tetragonal silver gallium telluride (I-42d), -0.5% uniaxial strain along [110]
functional: HSE06
mean strain normal to the load axis: 0.158 %

2H-copper gallium oxide, +2% uniaxial strain along [0001]
functional: PBEsol
mean strain normal to the load axis: -0.584 %